Relaxed structures from a DFT study of these cases:
- W on Ga's site with added H near the interface of amorphous SiO2 on β-Ga2O3(-201)
- W on Ga's site near the interface of amorphous SiO2 on β-Ga2O3(-201)

They can include metastable forms and reference structures, such as a clean host or a free molecule. Learned potentials proposed many of the starting structures, and made any amorphous part.

A periodic cell (Ga59HO156Si33W, charge +2), relaxed in r2SCAN:
250
Lattice="10.5862 0 0 0.3246 10.5813 0 0 0 27.0751" pbc="T T T"
Ga 4.109 6.814 0.297
Ga 8.007 0.583 0.363
Ga 10.278 2.88 0.625
Ga 1.773 4.751 0.681
O 9.791 1.101 0.845
O 3.522 5.154 0.87
O 5.832 7.156 0.901
O 8.067 9.384 0.894
O 1.429 3.029 1.148
O 8.988 6.533 1.063
O 2.073 0.328 1.227
Ga 6.391 8.825 1.273
O 10.78 8.874 1.266
O 6.965 1.626 1.42
O 3.047 7.984 1.383
O 4.128 2.374 1.479
O 6.314 4.469 1.466
O 5.153 10.096 1.516
O 9.096 3.842 1.59
O 0.853 5.952 1.708
Ga 4.574 4.08 2.213
Ga 0.162 0.072 2.271
Ga 5.332 1.202 2.32
Ga 7.461 3.226 2.298
Ga 6.602 6.099 2.329
Ga 9.05 8.437 2.257
Ga 2.486 2.085 2.406
Ga 1.487 7.536 2.416
Ga 3.531 9.599 2.39
Ga 9.715 5.441 2.533
O 7.213 7.984 2.968
O 0.803 1.502 3.337
O 1.718 9.3 3.328
O 9.539 10.034 3.268
O 3.003 3.657 3.43
O 5.101 5.667 3.403
O 10.06 7.272 3.422
O 3.499 0.731 3.45
O 5.802 2.865 3.455
O 7.977 5.304 3.458
O 6.364 0.109 3.651
O 8.534 2.28 3.686
O 4.525 8.544 3.686
O 10.716 4.381 3.78
O 2.312 6.537 3.811
Ga 8.046 0.591 4.149
Ga 10.242 2.667 4.197
Ga 1.858 4.807 4.226
Ga 4.047 6.866 4.235
Ga 6.2 9.036 4.212
Ga 5.611 3.06 5.249
Ga 1.551 9.407 5.202
Ga 3.408 0.94 5.277
Ga 7.807 5.183 5.284
Ga 9.973 7.29 5.272
O 5.083 1.403 5.889
O 7.284 3.537 5.915
O 9.468 5.649 5.949
O 1.044 7.771 5.899
O 3.211 9.849 5.859
O 0.072 0.02 6.02
O 7.9 0.685 6.049
O 6.62 6.374 6.04
O 8.771 8.476 6.017
O 2.255 2.132 6.081
O 10.096 2.797 6.089
O 4.458 4.228 6.089
O 1.698 4.912 6.111
O 3.872 7.018 6.098
O 6.039 9.143 6.055
Ga 4.254 8.792 7.043
Ga 9.427 10.024 7.02
Ga 6.113 0.329 7.059
Ga 0.707 1.542 7.081
Ga 8.326 2.424 7.074
Ga 2.903 3.651 7.096
Ga 10.529 4.523 7.101
Ga 5.075 5.758 7.063
Ga 2.114 6.652 7.078
Ga 7.239 7.89 7.053
O 5.483 7.539 8.047
O 9.511 1.196 8.103
O 3.313 5.409 8.124
O 2.749 8.177 8.148
O 7.629 9.633 8.054
O 4.894 10.309 8.138
O 6.79 1.814 8.184
O 1.112 3.308 8.159
O 8.973 3.922 8.216
O 0.575 6.05 8.176
O 1.713 0.483 8.336
O 10.43 8.949 8.282
O 3.907 2.598 8.373
O 6.085 4.717 8.364
O 8.239 6.818 8.373
Ga 9.966 7.263 8.793
Ga 1.548 9.378 8.846
Ga 3.397 0.922 8.95
Ga 5.601 3.023 8.908
Ga 7.78 5.114 8.903
Ga 5.125 7.746 9.804
Ga 7.419 9.919 9.845
Ga 9.324 1.375 9.953
Ga 0.939 3.45 10.012
Ga 3.151 5.53 9.96
O 6.911 8.132 10.432
O 9.123 10.266 10.407
O 4.828 6.049 10.521
O 0.388 1.819 10.608
O 2.601 3.919 10.629
O 9.864 7.402 10.703
O 4.176 8.932 10.739
O 1.352 9.478 10.698
O 5.965 0.303 10.843
O 3.156 1.153 10.783
O 5.511 3.152 10.783
O 7.556 5.127 10.841
O 2.07 6.807 10.763
O 10.323 4.616 10.972
O 8.178 2.354 11.103
W 7.999 7.094 11.523
Ga 10.27 9.272 11.583
Ga 0.58 6.192 11.672
Ga 5.778 4.737 11.773
Ga 2.674 8.404 11.793
Ga 1.488 0.748 11.888
Ga 6.478 1.775 11.923
Ga 8.766 3.95 11.919
H 5.384 6.78 11.943
Ga 3.576 2.789 11.962
Ga 4.636 10.489 11.972
O 8.706 8.7 12.475
O 6.132 6.58 12.56
O 10.405 0.198 12.673
O 2.927 10.04 12.721
O 4.814 1.598 12.781
O 4.213 4.421 12.807
O 0.705 7.864 12.839
O 1.96 2.329 12.924
O 1.429 5.181 13.023
O 8.745 6.035 12.984
O 3.641 7.308 13.077
O 6.977 3.769 13.172
O 5.657 9.417 13.225
O 7.504 0.736 13.343
O 9.689 3.041 13.351
Ga 9.234 1.264 13.509
Ga 7.44 9.519 13.513
Ga 3.119 5.662 13.611
Ga 0.859 3.547 13.72
Ga 5.272 7.784 13.938
Si 8.338 6.643 14.509
Si 0.538 7.922 14.472
O 7.272 7.88 14.542
Si 6.948 3.921 14.837
O 0.837 9.431 14.943
O 9.712 7.321 15.029
O 1.599 6.896 15.104
O 7.744 5.308 15.219
O 0.69 4.21 15.419
O 9.317 0.593 15.483
O 7.631 2.59 15.488
O 5.461 4.023 15.481
O 4.756 7.225 15.547
O 3.098 5.172 15.598
Si 1.455 5.507 15.953
Si 0.526 10.509 16.096
O 1.183 1.195 16.289
Si 8.092 1.339 16.398
O 3.219 2.839 16.415
Si 4.148 4.148 16.404
O 6.911 0.341 16.855
Si 4.809 8.076 16.886
O 3.877 9.426 16.875
O 6.356 8.517 17.171
Si 2.122 2.073 17.323
O 0.909 5.911 17.385
O 0.421 9.655 17.436
O 8.938 1.763 17.68
O 4.429 4.653 17.911
Si 6.754 9.829 18.021
O 4.208 7.221 18.127
O 3.038 1.142 18.242
O 8.077 4.148 18.185
O 1.275 3.017 18.326
Si 3.794 10.19 18.324
O 9.11 6.439 18.701
O 6.444 6.133 18.792
Si 10.73 6.298 18.77
O 5.364 10.202 18.82
Si 8.457 2.74 18.878
Si 4.841 5.934 18.864
Si 0.95 9.273 18.941
O 7.993 9.553 19.021
Si 7.869 5.473 19.109
O 2.534 9.534 19.13
O 0.723 7.712 19.233
O 7.095 2.155 19.532
Si 0.62 3.493 19.754
O 0.519 5.106 19.777
O 9.72 2.852 19.866
O 10.518 10.146 19.854
Si 8.981 9.802 20.3
O 4.291 5.863 20.371
O 7.854 4.982 20.643
Si 6.917 1.559 21.049
O 1.433 3.082 21.058
O 8.05 0.43 21.153
O 5.442 0.937 21.237
O 9.111 8.538 21.3
O 3.298 10.311 21.723
Si 7.281 4.357 22.037
Si 4.378 5.59 21.99
O 7.32 2.741 22.061
Si 4.128 0.831 22.179
O 5.719 4.717 22.211
O 3.523 2.306 22.269
Si 2.32 3.353 22.384
O 3.011 4.813 22.396
O 0.892 8.794 22.529
Si 9.835 8.643 22.763
Si 2.163 9.789 22.828
O 4.519 6.897 22.936
O 8.27 4.917 23.171
O 1.181 0.587 23.326
O 9.276 9.989 23.489
O 9.34 7.331 23.572
O 4.62 0.461 23.67
O 1.409 3.113 23.727
O 3.076 9.198 24.019
Si 8.275 6.221 24.13
O 6.743 6.658 24.246
Si 0.883 1.731 24.403
Si 5.224 7.171 24.407
O 9.89 1.599 24.741
Si 4.413 9.895 24.658
O 5.509 8.742 24.755
Si 8.981 0.226 24.881
O 8.716 5.797 25.611
O 4.283 6.608 25.581
O 7.657 0.689 25.654
O 1.618 1.449 25.84
O 9.93 9.689 25.905
O 4.067 10.531 26.11
O 0.252 7.215 26.312
O 1.812 9.376 26.33
Si 2.244 0.187 26.66
O 10.718 4.62 26.71
Si 0.382 8.771 26.683
Si 9.796 6.032 26.76

A periodic cell (Ga59HO156Si33W, charge +4), relaxed in r2SCAN:
250
Lattice="10.5862 0 0 0.3246 10.5813 0 0 0 27.0751" pbc="T T T"
Ga 8.01 0.574 0.338
Ga 4.107 6.784 0.27
Ga 10.286 2.869 0.584
Ga 1.775 4.741 0.659
O 9.786 1.096 0.841
O 3.519 5.144 0.898
O 5.824 7.137 0.889
O 8.071 9.375 0.88
O 8.999 6.523 1.05
O 2.074 0.335 1.213
O 1.417 3.035 1.173
Ga 6.389 8.81 1.202
O 10.78 8.871 1.25
O 6.982 1.604 1.431
O 3.052 7.965 1.371
O 4.134 2.368 1.475
O 6.319 4.462 1.468
O 5.16 10.082 1.492
O 9.116 3.815 1.597
O 0.869 5.923 1.726
Ga 0.159 0.067 2.244
Ga 4.578 4.07 2.206
Ga 9.049 8.426 2.232
Ga 5.336 1.189 2.293
Ga 7.469 3.216 2.278
Ga 6.603 6.097 2.318
Ga 3.528 9.591 2.343
Ga 2.489 2.073 2.39
Ga 1.485 7.531 2.386
Ga 9.724 5.424 2.505
O 7.208 7.975 2.953
O 0.808 1.478 3.345
O 1.716 9.289 3.31
O 9.538 10.026 3.263
O 3.503 0.715 3.433
O 7.989 5.304 3.449
O 5.115 5.657 3.418
O 10.06 7.266 3.407
O 5.809 2.859 3.453
O 3.015 3.632 3.451
O 6.344 0.119 3.669
O 8.517 2.292 3.719
O 4.501 8.556 3.688
O 10.698 4.388 3.814
O 2.293 6.547 3.829
Ga 8.04 0.587 4.115
Ga 10.246 2.657 4.165
Ga 1.856 4.801 4.185
Ga 4.039 6.866 4.194
Ga 6.19 9.03 4.168
Ga 3.421 0.922 5.245
Ga 5.628 3.044 5.236
Ga 9.978 7.273 5.241
Ga 1.554 9.392 5.167
Ga 7.828 5.161 5.256
O 5.076 1.403 5.913
O 1.031 7.773 5.921
O 3.197 9.85 5.872
O 7.279 3.547 5.962
O 9.468 5.651 5.983
O 8.786 8.464 6.014
O 6.035 9.127 6.039
O 0.414 10.571 6.041
O 7.899 0.678 6.051
O 2.285 2.099 6.108
O 10.117 2.767 6.087
O 4.488 4.2 6.122
O 1.719 4.888 6.106
O 6.647 6.338 6.069
O 3.88 7.007 6.085
Ga 8.343 2.391 7.049
Ga 5.084 5.751 7.035
Ga 2.128 6.638 7.027
Ga 7.241 7.897 7.006
Ga 4.255 8.783 7.005
Ga 9.431 10.008 6.993
Ga 6.115 0.33 7.05
Ga 0.728 1.51 7.064
Ga 2.931 3.617 7.082
Ga 10.568 4.486 7.058
O 5.481 7.519 8.047
O 7.623 9.628 8.047
O 9.511 1.164 8.113
O 3.325 5.401 8.117
O 6.796 1.822 8.218
O 1.133 3.279 8.168
O 9.007 3.89 8.202
O 0.61 6.013 8.19
O 2.761 8.151 8.164
O 4.905 10.28 8.158
O 10.405 8.94 8.316
O 1.71 0.474 8.376
O 3.922 2.605 8.437
O 8.229 6.848 8.358
O 6.046 4.78 8.466
Ga 7.802 5.113 8.718
Ga 9.977 7.229 8.71
Ga 1.541 9.357 8.818
Ga 5.62 3.046 8.944
Ga 3.409 0.909 8.952
Ga 5.087 7.819 9.755
Ga 7.394 9.916 9.82
Ga 9.314 1.329 9.942
Ga 2.997 5.521 9.888
Ga 0.952 3.376 10.005
O 6.91 8.083 10.413
O 9.086 10.23 10.46
O 0.363 1.775 10.644
O 2.591 3.914 10.658
O 7.789 5.276 10.748
O 4.638 6.156 10.673
O 9.693 7.196 10.683
O 4.128 8.96 10.714
O 1.264 9.42 10.692
O 5.938 0.314 10.811
O 3.136 1.159 10.806
O 1.965 6.798 10.753
O 5.597 3.286 10.851
O 10.359 4.529 11.017
O 8.167 2.34 11.089
H 4.269 6.56 11.537
W 7.939 7.003 11.528
Ga 10.219 9.28 11.638
Ga 0.539 6.124 11.724
Ga 2.601 8.425 11.728
Ga 1.457 0.749 11.923
Ga 6.473 1.771 11.886
Ga 8.839 3.857 11.926
Ga 3.534 2.805 12.011
Ga 5.736 4.737 12.028
Ga 4.603 10.506 11.952
O 8.528 8.612 12.399
O 6.353 6.528 12.521
O 10.366 0.166 12.713
O 2.893 10.011 12.711
O 4.818 1.615 12.763
O 0.598 7.871 12.83
O 4.154 4.436 12.928
O 3.693 7.196 12.862
O 1.944 2.308 12.963
O 1.434 5.152 13.046
O 8.857 6.093 13.024
O 5.651 9.388 13.146
O 7.023 3.818 13.202
O 7.512 0.709 13.334
O 9.7 3.002 13.397
Ga 9.237 1.236 13.621
Ga 7.389 9.552 13.602
Ga 0.865 3.534 13.786
Ga 3.061 5.714 13.761
Ga 5.293 7.723 13.77
Si 0.548 7.925 14.489
O 7.308 7.885 14.527
Si 8.391 6.652 14.56
Si 6.988 3.928 14.897
O 0.881 9.421 14.949
O 1.641 6.851 15.021
O 9.742 7.35 15.106
O 7.795 5.316 15.247
O 4.699 7.256 15.38
O 9.322 0.558 15.5
O 7.654 2.561 15.478
O 5.492 4.044 15.507
O 0.697 4.224 15.464
O 3.11 5.179 15.695
Si 1.463 5.513 16.012
Si 0.553 10.486 16.125
O 1.187 1.187 16.282
Si 8.088 1.312 16.429
O 3.243 2.805 16.381
Si 4.174 4.109 16.453
O 6.905 0.296 16.818
Si 4.782 8.04 16.784
O 3.841 9.379 16.84
O 6.332 8.479 17.065
Si 2.151 2.049 17.32
O 0.888 6.023 17.379
O 0.435 9.615 17.441
O 8.941 1.745 17.69
O 4.46 4.571 17.963
O 4.207 7.121 17.986
Si 6.745 9.756 17.977
O 3.068 1.1 18.207
O 8.109 4.149 18.163
O 1.316 3.012 18.307
Si 3.789 10.137 18.302
O 9.108 6.443 18.72
O 6.45 6.127 18.772
Si 10.723 6.314 18.811
O 5.361 10.112 18.782
Si 8.472 2.747 18.886
Si 4.849 5.914 18.854
Si 0.939 9.268 18.976
O 7.992 9.486 18.962
Si 7.872 5.462 19.108
O 2.53 9.512 19.123
O 0.714 7.715 19.303
O 7.095 2.175 19.508
Si 0.655 3.474 19.748
O 0.552 5.088 19.75
O 10.48 10.157 19.836
O 9.751 2.841 19.852
Si 8.942 9.777 20.274
O 4.281 5.92 20.352
O 7.853 4.943 20.626
Si 6.864 1.561 21.014
O 1.486 3.05 21.033
O 7.954 0.387 21.102
O 5.36 0.999 21.154
O 9.094 8.522 21.277
O 3.246 10.344 21.709
O 7.291 2.72 22.044
Si 7.26 4.339 22.026
Si 4.363 5.604 21.975
Si 4.108 0.826 22.172
O 5.701 4.721 22.166
O 3.506 2.29 22.408
Si 2.313 3.352 22.401
O 3 4.814 22.364
O 0.867 8.809 22.512
Si 9.812 8.64 22.744
Si 2.135 9.801 22.826
O 4.507 6.897 22.94
O 8.241 4.909 23.159
O 1.157 0.586 23.364
O 9.24 9.987 23.462
O 4.7 0.346 23.593
O 9.325 7.326 23.554
O 1.344 3.137 23.709
O 3.066 9.194 23.996
Si 8.258 6.218 24.111
O 6.732 6.67 24.242
Si 0.829 1.757 24.398
Si 5.201 7.14 24.421
Si 4.403 9.882 24.642
O 9.833 1.611 24.721
Si 8.949 0.221 24.854
O 5.442 8.694 24.876
O 7.625 0.662 25.644
O 8.713 5.792 25.591
O 4.265 6.508 25.569
O 1.534 1.496 25.864
O 9.925 9.692 25.88
O 3.707 0.039 26.044
O 0.26 7.214 26.307
O 1.812 9.396 26.322
Si 2.217 0.227 26.63
O 10.721 4.617 26.7
Si 9.795 6.032 26.73
Si 0.381 8.778 26.656

A periodic cell (Ga59HO156Si33W, charge +4), relaxed in r2SCAN:
250
Lattice="10.5862 0 0 0.3246 10.5813 0 0 0 27.0751" pbc="T T T"
Ga 7.998 0.588 0.327
Ga 4.109 6.786 0.27
Ga 10.283 2.87 0.579
Ga 1.776 4.742 0.656
O 9.774 1.101 0.844
O 3.518 5.15 0.902
O 5.819 7.144 0.9
O 8.05 9.387 0.861
O 9.002 6.532 1.034
O 2.067 0.344 1.215
O 1.409 3.042 1.18
Ga 6.373 8.821 1.204
O 10.771 8.886 1.24
O 6.972 1.612 1.427
O 3.05 7.977 1.362
O 4.127 2.375 1.476
O 6.317 4.478 1.482
O 5.147 10.093 1.494
O 9.106 3.818 1.586
O 0.871 5.926 1.722
Ga 4.574 4.077 2.214
Ga 9.036 8.44 2.191
Ga 0.148 0.072 2.251
Ga 5.327 1.198 2.297
Ga 7.461 3.218 2.277
Ga 6.593 6.111 2.34
Ga 3.518 9.601 2.35
Ga 2.483 2.077 2.394
Ga 1.495 7.534 2.374
Ga 9.718 5.417 2.479
O 7.207 7.993 2.958
O 0.797 1.488 3.347
O 1.704 9.294 3.314
O 9.524 10.017 3.27
O 3.494 0.721 3.44
O 3.013 3.637 3.447
O 5.106 5.667 3.434
O 10.059 7.281 3.352
O 5.806 2.866 3.453
O 7.997 5.337 3.463
O 6.339 0.127 3.663
O 8.521 2.299 3.71
O 4.493 8.556 3.687
O 10.691 4.407 3.816
O 2.286 6.557 3.834
Ga 8.034 0.6 4.113
Ga 10.243 2.67 4.178
Ga 1.86 4.803 4.188
Ga 4.033 6.873 4.226
Ga 6.171 9.044 4.173
Ga 10.02 7.239 5.141
Ga 5.629 3.054 5.239
Ga 1.554 9.41 5.179
Ga 3.426 0.923 5.258
Ga 7.813 5.186 5.273
O 5.089 1.405 5.898
O 7.293 3.55 5.937
O 1.018 7.777 5.919
O 3.207 9.843 5.867
O 0.09 0.013 6.044
O 7.909 0.663 6.049
O 9.472 5.675 5.99
O 6.067 9.131 6.045
O 2.293 2.103 6.118
O 10.125 2.78 6.096
O 4.494 4.207 6.129
O 1.739 4.879 6.098
O 6.631 6.358 6.082
O 3.884 7.014 6.111
O 8.936 8.3 6.287
Ga 2.148 6.625 7.05
Ga 6.105 0.347 7.072
Ga 0.744 1.525 7.083
Ga 8.336 2.432 7.075
Ga 2.943 3.621 7.1
Ga 10.59 4.479 7.07
Ga 5.084 5.746 7.072
Ga 7.152 7.903 7.086
Ga 4.225 8.799 7.073
Ga 9.438 10.1 7.053
Ga 9.865 7.339 7.928
O 9.509 1.212 8.139
O 3.324 5.401 8.141
O 0.557 6.08 8.088
O 5.452 7.543 8.1
O 2.714 8.168 8.148
O 7.611 9.657 8.072
O 4.887 10.313 8.138
O 6.796 1.841 8.202
O 1.148 3.302 8.19
O 9.014 3.921 8.198
O 1.707 0.475 8.386
O 3.927 2.605 8.44
O 6.082 4.758 8.449
O 8.177 6.864 8.43
O 10.367 9.025 8.361
Ga 7.825 5.117 8.815
Ga 1.51 9.357 8.838
Ga 3.402 0.917 8.977
Ga 5.62 3.045 8.968
Ga 5.18 7.717 9.879
Ga 7.43 9.929 9.859
Ga 9.343 1.367 9.985
Ga 0.99 3.395 10.04
Ga 3.143 5.512 9.955
O 6.974 8.118 10.463
O 9.118 10.267 10.504
O 0.413 1.779 10.654
O 2.635 3.914 10.682
O 4.762 6.082 10.677
O 4.185 8.942 10.722
O 1.267 9.435 10.7
O 5.976 0.337 10.841
O 3.176 1.153 10.827
O 7.726 5.25 10.805
O 2.062 6.798 10.778
O 9.718 7.119 10.767
O 5.574 3.267 10.864
O 8.196 2.383 11.103
O 10.391 4.526 11.051
W 8.08 7.033 11.506
Ga 0.621 6.113 11.711
Ga 2.613 8.467 11.671
Ga 10.258 9.342 11.695
Ga 6.502 1.815 11.924
Ga 5.768 4.854 11.905
Ga 1.519 0.787 11.957
Ga 3.617 2.827 12.032
Ga 8.832 3.908 11.987
H 4.141 6.738 12.035
Ga 4.659 10.493 11.979
O 8.601 8.634 12.464
O 6.437 6.554 12.586
O 2.929 9.999 12.713
O 10.428 0.213 12.757
O 4.851 1.602 12.802
O 0.656 7.878 12.83
O 4.239 4.46 12.941
O 3.778 7.177 12.868
O 2.007 2.333 12.986
O 8.911 6.054 13.036
O 1.507 5.165 13.063
O 7.042 3.799 13.188
O 5.703 9.38 13.194
O 7.559 0.735 13.343
O 9.74 3.029 13.424
Ga 7.445 9.579 13.62
Ga 9.273 1.272 13.651
Ga 0.906 3.553 13.787
Ga 3.135 5.669 13.826
Ga 5.501 7.68 13.827
Si 0.595 7.904 14.488
Si 8.438 6.618 14.558
O 7.391 7.895 14.58
Si 6.999 3.912 14.876
O 1.715 6.853 15.029
O 0.892 9.403 14.963
O 9.808 7.285 15.107
O 7.802 5.299 15.246
O 4.687 7.257 15.354
O 9.332 0.542 15.515
O 7.672 2.55 15.477
O 5.512 4.018 15.522
O 0.734 4.236 15.472
O 3.147 5.161 15.74
Si 1.497 5.52 16.029
Si 0.562 10.47 16.133
O 1.193 1.176 16.286
Si 8.091 1.3 16.431
O 3.264 2.779 16.399
Si 4.206 4.073 16.48
O 6.905 0.283 16.812
Si 4.766 8.024 16.774
O 3.82 9.357 16.852
O 6.313 8.469 17.055
Si 2.155 2.034 17.326
O 0.912 6.041 17.388
O 0.45 9.603 17.453
O 8.934 1.732 17.7
O 4.493 4.533 17.99
O 4.201 7.082 17.964
Si 6.739 9.743 17.967
O 3.054 1.079 18.226
O 8.116 4.147 18.16
O 1.32 3.006 18.307
Si 3.783 10.118 18.312
O 9.116 6.44 18.715
O 6.458 6.133 18.772
Si 10.73 6.312 18.815
O 5.358 10.099 18.78
Si 8.471 2.746 18.886
Si 4.861 5.9 18.854
Si 0.941 9.259 18.99
O 7.987 9.473 18.953
Si 7.879 5.461 19.102
O 2.534 9.49 19.147
O 0.709 7.71 19.329
O 7.088 2.187 19.507
Si 0.656 3.466 19.747
O 0.554 5.08 19.747
O 10.475 10.154 19.838
O 9.751 2.836 19.852
Si 8.934 9.774 20.265
O 4.289 5.926 20.351
O 7.855 4.942 20.621
Si 6.858 1.566 21.009
O 1.488 3.045 21.033
O 7.941 0.386 21.089
O 5.351 1.01 21.151
O 9.084 8.524 21.275
O 3.238 10.356 21.712
O 7.291 2.721 22.044
Si 7.26 4.339 22.021
Si 4.365 5.607 21.972
Si 4.105 0.832 22.174
O 5.702 4.723 22.166
O 3.505 2.294 22.425
Si 2.311 3.357 22.4
O 3 4.818 22.358
O 0.86 8.82 22.51
Si 9.806 8.65 22.739
Si 2.131 9.809 22.827
O 4.506 6.898 22.942
O 8.239 4.917 23.153
O 1.156 0.59 23.379
O 9.234 10 23.454
O 4.703 0.339 23.589
O 9.322 7.338 23.553
O 1.339 3.147 23.708
O 3.063 9.194 23.994
Si 8.257 6.225 24.103
O 6.732 6.679 24.243
Si 0.825 1.769 24.401
Si 5.199 7.141 24.423
Si 4.397 9.885 24.641
O 9.828 1.623 24.721
Si 8.943 0.233 24.845
O 5.43 8.694 24.89
O 7.618 0.676 25.634
O 8.718 5.794 25.58
O 4.268 6.501 25.572
O 1.524 1.515 25.873
O 9.916 9.702 25.872
O 3.698 0.054 26.038
O 0.262 7.226 26.298
O 1.806 9.413 26.315
Si 2.212 0.242 26.631
Si 0.377 8.792 26.645
O 10.722 4.624 26.697
Si 9.799 6.04 26.716
